| Formula | Space group | System | Functional | Result |
|---|---|---|---|---|
| monoclinic Tl4IrO4 | C2/m, No. 12 | - | r²SCAN | lowest optical phonon frequency at Γ (imaginary shown as negative) 42.66 cm-1 |
| rhombohedral Y2LuAlO6 | R-3, No. 148 | biaxially strained by +1% in the (10-10) plane | r²SCAN | lowest optical phonon frequency at Γ (imaginary shown as negative) 133.6 cm-1; average high-frequency dielectric constant 3.964; polarization-averaged long-wavelength refractive index 1.991 |
| InGaAsSb | P3m1 | - | GGA-PBEsol | lowest optical phonon frequency at Γ (imaginary shown as negative) 32.79 cm-1 |
| tetragonal Cu2ZnHfS4 | I-42m, No. 121 | biaxially strained by -0.8% in the (001) plane | r²SCAN | lowest optical phonon frequency at Γ (imaginary shown as negative) 66.10 cm-1; average high-frequency dielectric constant 7.508; polarization-averaged long-wavelength refractive index 2.740 |
| niobium gallium carbide MAX phase | P63/mmc, No. 194 | biaxially strained by +0.8% in the (10-10) plane | r²SCAN | lowest optical phonon frequency at Γ (imaginary shown as negative) 80.80 cm-1 |
| zinc-blende CdSe | F-43m | -2% biaxial strain in the (110) plane | r²SCAN | lowest optical phonon frequency at Γ (imaginary shown as negative) 166.7 cm-1 |
| InSnSb2 | Cmmm | - | DFT-LDA | lowest optical phonon frequency at Γ (imaginary shown as negative) 26.89 cm-1 |
| orthorhombic SrLaAuSTe2 | Cmcm, No. 63 | biaxially strained by -0.8% in the (001) plane | GGA-PBEsol | lowest optical phonon frequency at Γ (imaginary shown as negative) 32.78 cm-1 |
| orthorhombic ThTeF2 | Pmmn, No. 59 | - | Hartree-Fock | lowest optical phonon frequency at Γ (imaginary shown as negative) 63.52 cm-1 |
| trigonal In3Al3Sb2As4 | P3m1, No. 156 | at 3 gigapascals | HSE | lowest optical phonon frequency at Γ (imaginary shown as negative) 30.23 cm-1 |
| orthorhombic TaNbPd3 | Cmcm, No. 63 | - | GGA-PBEsol | lowest optical phonon frequency at Γ (imaginary shown as negative) 85.12 cm-1 |
| Li3Tl | Fm-3m | +0.5% biaxial strain in the (111) plane | GGA-PBEsol | lowest optical phonon frequency at Γ (imaginary shown as negative) 183.6 cm-1 |